{"formula": "NiIn₂Se₄", "sg": "P1, No. 1", "xc": "r2SCAN+rVV10", "mean force-constant self-term for Ni [N/m]": 118, "mean force-constant self-term for In [N/m]": 137, "mean force-constant self-term for Se [N/m]": 118}
{"formula": "TaPd", "sg": "P4/nmm", "case": "at 300 K", "xc": "r2SCAN meta-GGA", "percentage ratio of third-order to harmonic forces under classical thermal sampling": 12, "% of heat-carrying phonon scattering from 4ph processes": 9, "Wigner coherence term as a percentage of total κ_L": 1}
{"formula": "K₂PdAs₂", "sg": "Cmcm, No. 63", "xc": "r2SCAN+rVV10", "average phonon frequency of the K atoms [cm-1]": 107, "average phonon frequency of the Pd atoms [cm-1]": 122, "average phonon frequency of the As atoms [cm-1]": 144}
{"formula": "La2ScGaO6", "sg": "P21/c", "case": "at 300 K", "xc": "r2SCAN meta-GGA", "phonon frequency below which 50% of the heat is carried for a grain size of 100 nm [cm-1]": 69, "phonon frequency below which 90% of the heat is carried for a grain size of 100 nm [cm-1]": 263}